Computed values

When MnCo5Tl6 (space group #65) (+2% (001) biaxial strain) is calculated with PBEsol, the a is 4.541 Å, the lattice parameter b is 13.89 Å, the unit-cell parameter c is 6.256 Å, the density ρ is 13.26 g/cm3, the nearest-neighbor distance averaged over all atoms is 2.725 Å and the shortest Co nearest-neighbour distance is 2.674 Å. When Ba2IrO6 (space group #225) (+4.5% (110) biaxial strain, out-of-plane dimension fixed) is calculated with r2SCAN, the density of states within about 0.2 eV of the Fermi energy is 0.729 states/eV per atom, the energy difference ΔE with respect to the unstrained lattice is 24.24 meV/atom and the half-trace of the in-plane stress tensor (compression negative) is 5.030 GPa. We ran PET-OMat-S (machine-learned potential) on In3Ga2AlP6 (space group #6) and found that its K_0 is 67 GPa. When Ag2CdGeS2Se2 (space group #42) is calculated with MS2 (remark: doubtful: it includes the strain energy of another functional's geometry), the ΔE_f is -0.27 eV/atom. We ran PET-OMat-S (machine-learned potential) on Mg3HgAu2 (space group #123) and found that its ΔE_f is -0.48 eV/atom. We ran PBEsol+SOC on TiVSn2S8 (space group #164) (-1.2% (0001) biaxial strain) and found that its density of states within about 0.4 eV of the Fermi energy is 0.307 states/eV per atom, its largest on-site spin moment is 1.126 Bohr magnetons and its maximum absolute m_orb over all atomic sites is 0.012 Bohr magnetons. When Cs2TaBr6 (space group #225) is calculated with r2SCAN, the density of states within about 0.2 eV of the Fermi energy is 1.167 states/eV per atom. We ran r2SCAN+SOC on YHg2Al2 (space group #139) and found that its theoretical band gap is 0.00 eV. We ran r2SCAN on Ni3Zn (space group #139) and found that its volume per atom is 11.0 Å³ per atom. When TiPt7 (space group #139) is calculated with EAM (force field) (remark: without LO-TO splitting), the highest phonon wavenumber at q = 0 (without LO–TO splitting) is 240 cm^-1. When ZrNbMo2S8 (space group P-6m2) is calculated with rev-vdW-DF2, the ΔE_f is -1.14 eV/atom. When Sn2MgO3 (space group #11) is calculated with HSE06, the theoretical band gap is 1.44 eV. We ran MACE-MPA-0 (machine-learned potential) on CoCu3Sn4 (space group #164) and found that its elastic constant C44 is 39.64 GPa, its Poisson's ratio from the Hill-averaged bulk and shear moduli is 0.332, its longitudinal wave velocity of the polycrystalline aggregate is 3.890 km s⁻¹, its shear sound speed (polycrystalline) is 1.949 km s⁻¹ and its elastic Debye temperature θ_D is 245.2 K. When Li5PS4Cl2 (space group #38) (-1.5% axial strain in the [010] direction) is calculated with PBEsol, the a is 7.157 Å, the lattice parameter b is 10.11 Å, the unit-cell parameter c is 5.949 Å, the density ρ is 2.043 g/cm3, the nearest-neighbor distance averaged over all atoms is 2.217 Å and the shortest P nearest-neighbour distance is 2.055 Å. We ran LDA on Na2ReF6 (space group #164) and found that its net magnetization is 0.33 μB/atom. We ran r2SCAN on CaZrN2O8 (space group #147) (remark: doubtful: two programs disagree under PBEsol) and found that its Poisson's ratio from the Hill-averaged bulk and shear moduli is 0.278, its shear sound speed (polycrystalline) is 3.051 km s⁻¹ and its elastic Debye temperature θ_D is 455.6 K. We ran PBEsol on La2CoSiGe (space group Cm) (-2.4% uniaxial strain along [100]) and found that its density of states within about 0.2 eV of the Fermi energy is 0.796 states/eV per atom, its energy difference ΔE with respect to the unstrained lattice is 3.019 meV/atom and its uniaxial stress (tension positive) is -1.887 GPa. We ran HSE06 on Co2Pd2Cu3 (space group Imm2) and found that its density of states within about 0.2 eV of the Fermi energy is 0.284 states/eV per atom, its spin polarization near E_F is -29.47 % and its largest on-site spin moment is 2.413 Bohr magnetons. We ran mTASK on SrFeCr2O8 (space group P-3m1) (+1% uniaxial strain along [11-20]) and found that its net magnetization is 0.33 μB/atom. We ran r2SCAN on RuIrNi3Al5 (space group #1) and found that its a is 3.978 Å, its lattice parameter b is 6.047 Å, its unit-cell parameter c is 6.567 Å, its density ρ is 7.444 g/cm3 and its nearest-neighbor distance averaged over all atoms is 2.435 Å. When ZnIn3AsTe4 (space group #1) (P1-type order, 44% pairs of dissimilar atoms) is calculated with PET-OMat-S (machine-learned potential), the ΔE_f is -0.35 eV/atom. We ran HSE06 on Pd3S (space group #63) (-2% (010) biaxial strain) and found that its density of states within about 0.2 eV of the Fermi energy is 0.192 states/eV per atom. When Hf4NiPd7Sn4 (space group #215) is calculated with PBEsol, the density of states within about 0.4 eV of the Fermi energy is 0.422 states/eV per atom. We ran PBEsol on Sc9Al3N2 (space group #164) (+3% (0001) biaxial strain, out-of-plane dimension fixed) and found that its density of states within about 0.4 eV of the Fermi energy is 0.798 states/eV per atom, its energy difference ΔE with respect to the unstrained lattice is 22.06 meV/atom and its half-trace of the in-plane stress tensor (compression negative) is 6.167 GPa. When SrRuCoO6 (space group #162) is calculated with LDA, the density of states within about 0.4 eV of the Fermi energy is 0.614 states/eV per atom, the spin polarization near E_F is -16.80 % and the largest on-site spin moment is 1.075 Bohr magnetons. We ran HSE06+D3(BJ) on ZrTaSTe3 (space group #156) (-3% (0001) biaxial strain) (remark: doubtful) and found that its energy difference ΔE with respect to the unstrained lattice is 17.05 meV/atom. We ran GLLB-SC on Mg2MoO5 (space group Cmcm) (at 15 GPa) and found that its directionally averaged hole effective mass (harmonic mean) is 1.760 mₑ. When MgCd2Zn4Te7 (space group #160) (under 4 GPa pressure) is calculated with HSE06, the theoretical band gap is 2.04 eV. We ran r2SCAN on Ca2Ir4InGe3 (space group #115) and found that its density of states within about 0.2 eV of the Fermi energy is 0.412 states/eV per atom. We ran HSE06 on V5ZnC2 (space group #71) and found that its volume per atom is 11.1 Å³ per atom. We ran r2SCAN on CoPtFe6 (space group #187) (remark: not the ground state) and found that its density of states within about 0.2 eV of the Fermi energy is 0.610 states/eV per atom, its spin polarization near E_F is -56.04 % and its largest on-site spin moment is 3.013 Bohr magnetons. When SrNi2Ga2 (space group #139) is calculated with HISS (remark: doubtful: it relaxed to a cell whose proportions differ from the given one's by over 8%), the density of states within about 0.2 eV of the Fermi energy is 0.382 states/eV per atom.